## CH₃C(C)(CH₂)NH₂* dissociation to CH₃C(C)CH₂* + NH₂* on β-Mo₂N(001) (Mo/N termination)
rev-vdW-DF2 results
transition-state C–N bond length for the bond being broken: 2.31 Å
magnitude of the imaginary frequency at the transition state in the rigid-slab approximation: 366 cm^-1
net Bader charge of the adsorbate at the transition state: -1.37 e
E_ZPE(TS) − E_ZPE(IS): -0.16 eV

## encounter complex of WCl₅ and (CH₃)₃CNH₂ in the gas-phase protolysis yielding W((CH₃)₃CNH)Cl₄ and HCl, in the doublet electronic state
ωB97X-D3(BJ) results
W–Cl distance (bond broken in the reaction): 2.28 Å
Mayer bond index of the W-Cl bond that the reaction cleaves: 1.12
H–N distance (bond broken in the reaction): 1.02 Å
Mayer bond index of the H-N bond that the reaction cleaves: 0.95
tungsten–nitrogen distance for the bond that the reaction forms: 2.28 Å
Mayer bond order of the new W–N bond made by the reaction: 0.44

## wurtzite aluminium nitride, Sb_Al defect, charge state -2
DFT (r2SCAN) results
Sb displacement from the ideal lattice site: 0.41 Å

## β-trisilicon tetranitride in P6₃/m, Sb_Si defect, charge 0, spin 1/2, about Cs symmetry, nucleus: Si with 4 N at 1.67 to 1.74 Å, 3.07 Å from the atom with the most spin, mean of 2 alike
hybrid DFT (HSE06) results
remark: this charge is never the stable one; the isotropic part lacks core polarization
²⁹Si principal hyperfine coupling constant (smallest in magnitude): -3.73 MHz
²⁹Si A-tensor principal component of second-largest magnitude: -3.95 MHz
²⁹Si principal hyperfine coupling constant of largest magnitude: -11.3 MHz

## 4H-SiC(0001) slab whose top-layer Si atoms are each capped with a single H, etch step (*C)3SiH + H2O(g) → (*C)2SiH(OH) + *CH (H2O breaking the Si-C back bond), 0.98 nm² supercell
HSE06-D3(BJ)//r2SCAN+rVV10 results
remark: not checked against measurements; on the hexagonally stacked one of this polytype's two terraces
ΔE_ads prior to reaction (< 0 when bound): -0.11 eV
product energy minus the sum of the isolated reactant energies: 0.96 eV

## HF on TiN(111) capped by 1 ML F in the N lattice sites of the next layer, associative (non-dissociative) adsorption at 1.08 nm⁻²
r2SCAN+rVV10 results
remark: an idealized termination
substrate deformation energy E_def,sub: 0.02 eV
adsorbate deformation energy: 0.01 eV
interaction energy of the strained adsorbate and surface in the distortion/interaction analysis: -0.19 eV
nonlocal dispersion contribution to the adsorption energy: -0.06 eV
change in vibrational zero-point energy (ZPE) due to adsorption: 0.05 eV
maximum harmonic frequency of the adsorbate: 3955 cm^-1

## Li + Re system (two neutral atoms in free space), lowest electronic state found, relative to the separated-atom limit
scalar-relativistic r2SCAN results
remark: not checked against measurements
pair potential V(r) at r = 0.125 Å: 9390.0 eV
pair potential V(r) at r = 0.15 Å: 6688.5 eV
pair potential V(r) at r = 0.2 Å: 3692.6 eV
pair potential V(r) at r = 0.25 Å: 2241.3 eV
pair potential V(r) at r = 0.3 Å: 1464.0 eV
pair potential V(r) at r = 0.35 Å: 1001.5 eV

## interstitial Pb atom in porous organosilicate glass (SiCOH) with two methyls per three Si atoms, charge state +1, averaged over cells
HSE06 on r2SCAN geometries results
remark: not checked against measurements; the glass is a bond-switching model; a saddle is unconfirmed
activation barrier for moving 10 Å from the ground-state site: 0.76 eV

## hydroxylated (101) face of α-cristobalite SiO₂ with 4.9 OH nm⁻² present as single silanols, gain peak (mostly the C-H stretch of CH bonded to two C and Hf) in the infrared difference spectrum (after less before, reacting groups only, field normal to the surface, 20 cm-1 line width) of the step O-H* + Hf(MeCp)2Me(OMe) → O-Hf(MeCp)2(OMe)* + CH4, 1.6 nm² supercell
r2SCAN+rVV10 results
remark: such values missed their lab check in r2SCAN+rVV10; the product may have lower forms
harmonic vibrational frequency: 3235 cm^-1

## rearranged form of fluorinated rutile TiO2(110), with terminal F and bridging F, after replacing 5.2 O per nm² by 2 F each, surface unit cell of 1.15 nm²
r2SCAN+rVV10 results
remark: a rebuilt layer, which a real surface needn't reach; from a provisional projection; sensitive to the slab's thickness
mean ICOHP per F-Ti bond, added F with 2 Ti neighbors: -3.23 eV
ICOBI bond index of the F–Ti bonds, averaged over added F with Ti coordination number 2: 0.39

## ferroelectric orthorhombic hafnium(IV) oxide, Ag_Hf defect, chemical potentials referenced to the elemental phases
r2SCAN with HSE06 band edges results
remark: not checked against measurements
defect formation energy at mid-gap: 10.37 eV
favored charge state for the Fermi level at the gap center: -3 e

## gas-phase reaction Ru(EtCp)2 + C6H5OH → Ru(OC6H5)(EtCp) + EtCpH, second reactant: a molecular model of a phenolic hydroxyl; surface modeled: an oxidised carbon mask, or a resist; EtCpH: 1-ethylcyclopentadiene
transition-state theory with Eckart tunneling on PBE0-D3(BJ)//ωB97X-D3(BJ) results
remark: not checked against measurements
base-10 logarithm of the limiting high-pressure rate constant k∞ in cm³ molecule⁻¹ s⁻¹ at 100 °C: -40.4
base-10 logarithm of the limiting high-pressure rate constant k∞ in cm³ molecule⁻¹ s⁻¹ at 200 °C: -35.0
base-10 logarithm of the limiting high-pressure rate constant k∞ in cm³ molecule⁻¹ s⁻¹ at 300 °C: -31.6
base-10 logarithm of the limiting high-pressure rate constant k∞ in cm³ molecule⁻¹ s⁻¹ at 400 °C: -29.2

## Mo at the fcc Rh Σ5 (210)[001] symmetric tilt GB, one segregated atom for every 0.81 nm² of boundary
DFT (r2SCAN) results
remark: only its sign was checked against measurements; the host has moments that may be an artifact
free-surface minus interface segregation energy per solute atom (Rice-Wang, negative = embrittling), with the solute at its as-cleaved surface site: 0.34 eV
work of separation with solute minus that without, per area (solute not moved to another surface site after cleavage): 0.07 J/m2

## a-In–Ga–Zn–O with cation ratio In:Ga:Zn = 2:2:1, O atom (of those within 4 Å) whose 1s level changes most at interstitial H (charge -1)
r2SCAN ΔSCF results
remark: not checked against measurements; a learned potential made the glass; some sites aren't minima in HSE06; some sites include a lasting rearrangement of the glass; most sites probably have a lower form
site-to-site variation (1σ) in the O 1s core-level shift across 32 sites: 0.44 eV

## gas-phase reaction TiEt(OMe)3 → Ti(OMe)3 + Et
PBE0-D3(BJ) results
interatomic distance from titanium to the carbon atom of the leaving ligand in the reactant: 2.080 Å
total Wiberg-Mayer bond order to the leaving ligand: 0.85
relaxed stretching force constant of the bond being broken: 191 N/m
q_Bader(leaving ligand) in the reactant: -0.44 e
electronic dissociation energy to unrelaxed fragments: 276 kJ/mol

## Pca2₁ Hf₀.₅Zr₀.₅O₂ with 3.12% Ca on cation sites, compensated by vacancies on 1.56% of O sites, (111) thin film under +1% epitaxial strain, equal biaxial, one Zr₁₆Hf₁₅CaO₆₃ SQS supercell, single-domain, Cartesian 1 along the longest lattice vector of the polar cell, 3 along +P with fluorite as the zero of polarization
DFT (LDA) results
remark: not checked against measurements
C44: 82 GPa
C55: 82 GPa
C66: 116 GPa

## Ba₂Pd in Pnma, DFT-r2SCAN optimised structure, b0 < a0 < c0
r2SCAN + Boltzmann transport with a constant mean free path results
remark: this method missed its lab check; so anisotropic that a polycrystal's value can lie far from the mean
single-band carrier concentration at 295 K from the absolute value of the mean RH: 0.989 ×10²² cm⁻³
μ_Hall/ℓ (T = 295 K, MFP ℓ in nm): 1.89 cm²/(V s)

## CHCHCH* → CHCHC* + H* on Hf/N-terminated HfN(100)
r2SCAN+rVV10//rev-vdW-DF2 results
remark: the same calculation in rev-vdW-DF2 missed its lab check; the program warned about an electronic state; a much lower path may exist
forward activation barrier from the adsorbed reactant: 1.68 eV

## monoclinic gallium sesquioxide, Mn_Ga defect, charge +1, spin 3/2, on the Ga site with 6 O at a mean 2.00 Å, about Cs symmetry, nucleus: Ga with 6 O at 1.92 to 2.13 Å, 3.06 Å from the atom with the most spin, mean of 2 alike
PBEsol on HSE06 geometries results
remark: the isotropic part lacks core polarization
isotropic hf interaction constant a of ⁶⁹Ga: 24.5 MHz
axial hyperfine coupling constant b of ⁶⁹Ga (with A∥ = a + 2b): 1.32 MHz

## Hf₀.₅Zr₀.₅O₂ with the monoclinic P21/c structure and 37.5% cationic substitution by Ti, zero pressure, one Ti₁₂Hf₁₀Zr₁₀O₆₄ SQS
r2SCAN+rVV10 results
effective coordination number of Ti: 5.9
average length of bonds to Ti: 1.999 Å
effective coordination number of Hf: 6.7
average length of bonds to Hf: 2.112 Å
effective coordination number of Zr: 6.7
average length of bonds to Zr: 2.123 Å

## the CsCl-type RhAl(110) / 4 atomic planes of hcp Ru(0001) / CsCl-type RhAl(110) junction, listed from the bottom up, matched at 5:10:5 surface cells, strained by up to 3.3%, close-packed rows parallel
DFT (r2SCAN) results
remark: an idealized interface
interlayer spacing (between the lower RhAl and the Ru): 2.28 Å
d_min(Al–Ru) between the lower RhAl and the Ru layer: 2.59 Å
d_min(Rh–Ru) between the lower RhAl and the Ru layer: 2.69 Å

## a-Al₂O₃ with a surface OH coverage of 7.2 per nm², reaction W(CO)6 → W(CO)5* + CO at a full inhibitor layer of (dimethylamino)trimethylsilane (bound by SiMe3(NMe2) + H* → SiC3H9* + C2H7N; 2.7 per nm²), 1.11 nm² surface unit cell
rev-vdW-DF2//r2SCAN+rVV10 results
remark: not checked against measurements; one patch of a glass that a learned potential made; the slab has a lower form
transition-state energy relative to the separated reactants: 2.62 eV
Ea from the adsorbed state: 3.16 eV
shift of the transition-state energy by the inhibitor, inhibited less uninhibited surface, each at its best site: 1.94 eV
ΔE, separated reactants → adsorbed products: 2.43 eV
E(separated products) − E(separated reactants): 1.65 eV

## Hf(NEt2)4 adsorbed on Si(100)-(2×1), with one Cl on each dimer atom, coverage 0.42 per nm², intact
RPBE-D3//r2SCAN+rVV10 results
remark: not checked against measurements; the gap nearly closes, so it's sensitive to the cell and method
adsorbate binding energy Eb (more negative = stronger binding): -0.63 eV

## P at the coincidence interface of Mo(110) with β-Si3N4(0001), one solute atom per 1.05 nm², matched at 15:2 surface cells, rotated by 19.5°, Si3N4 strained by 3.6% and 1.5%
DFT-PBEsol results
remark: not checked against measurements; an idealized interface, with no sites tried inside the Si3N4
segregation energy at the preferred site with respect to the substitutional position in bulk Mo (negative = exothermic): -1.38 eV

## wurtzite GaN in P63mc, interstitial Al, in the lowest form on its migration path
DFT-PBEsol results
remark: a rival form or path lies close; not checked against measurements
relaxation volume at charge +1, Fermi level at the top of the valence band: 18.1 Å³
V_rel (q = +1, EF = CBM): 23.7 Å³

## organosilicate glass (SiCOH) with one methyl group to three Si (modelled as Si30C10O55H30), one CH4 molecule, at one cell's lowest site, centred 3.07 Å from the nearest atom of the undisturbed glass, closest contact H to H 2.87 Å
PBE0-D3(BJ) on r2SCAN+rVV10 geometries results
remark: not checked against measurements; the glass is a bond-switching model
E_sol (vs. free gas, < 0 if bound): -0.35 eV

## pristine Mo(110), surface Mo atom (bonded to 10 Mo, and to N and Sn of the adsorbate; 0.2 Å above the adsorbate-free surface's top heavy atom; one of 3 alike) beside reacted Sn(NMe2)4 (split into C4H12N2Sn (on Mo) and 2 × C2H6N (on Mo)), adsorbate coverage of 0.89 per nm²
PBEsol ΔSCF on r2SCAN+rVV10 geometries results
remark: its lab check passed, but had no case like this; other products may be lower
BE(Mo 3d5/2) relative to the Fermi edge with single-line experimental calibration: 227.77 eV
ΔBE(Mo 3d5/2) vs. the substrate peak: -0.12 eV

## gaseous Ta(NH2), name: amidotantalum
ωB97M-V//ωB97X-D3(BJ) results
remark: not a one-electron transition, so may not be a spectrum's first strong band
Ta 6s character of the orbital vacated on vertical ionization: 81 %
Ta 5d character of the orbital vacated on vertical ionization: 16 %
root-mean-square orbital radius r_rms of the electron removed by vertical ionization: 1.9 Å

## gas-phase AlF(NH₂) fragmenting into Al(NH₂) and atomic fluorine
B2GP-PLYP-D3(BJ)//ωB97X-D3(BJ) results
remark: not checked against measurements
bond dissociation energy (BDE) at 0 K: 4.94 eV

## the gas-phase dissociation ZnCl2(CO) → ZnCl2 + CO
CCSD(T)//ωB97X-D3(BJ) results
remark: not checked against measurements
bond dissociation energy (BDE) at 0 K: 0.19 eV

## indium monoarsenide (InAs) in F4̄3m, stretched along [110], otherwise unconstrained
RPBE results
true stress at 1% tensile strain: 0.63 GPa
true stress at 2.5% tensile strain: 1.52 GPa
true stress at 5% tensile strain: 2.89 GPa
true stress at 7.5% tensile strain: 4.06 GPa
true stress at 10% tensile strain: 5.07 GPa
true stress at 12.5% tensile strain: 5.89 GPa

## planar-constrained hexagonal h-AlN with 4.17% of the cations replaced by Dy, zero pressure, one Al₄₆Dy₂N₄₈ SQS
r2SCAN+rVV10 results
remark: not checked against measurements
relative energy (wurtzite phase = 0): 226.1 meV per formula unit